a-InZnO (In:Zn = 5:1), hydroxyl's H at interstitial H (charge -1; with two electrons trapped on metals); r2SCAN (remark: such values missed their lab check, which had only other elements; a learned potential made the glass; most sites may ionize in a larger cell; some sites aren't minima in HSE06; most sites include a lasting rearrangement of the glass; most sites are probably less stable than at charge +1); size of the quadrupole coupling C_Q of ²H (mean over 29 sites): 0.214 MHz; size of the quadrupole coupling C_Q of ²H (lowest of 29 sites): 0.104 MHz; size of the quadrupole coupling C_Q of ²H (highest of 29 sites): 0.283 MHz; scatter (1σ) of the size of the quadrupole coupling C_Q of ²H (over 29 sites): 0.052 MHz; size of the quadrupole coupling C_Q of ²H (mean over the 7 sites where its O is bonded to 2 In and 1 Zn): 0.202 MHz; size of the quadrupole coupling C_Q of ²H (mean over the 12 sites where its O is bonded to 3 In): 0.227 MHz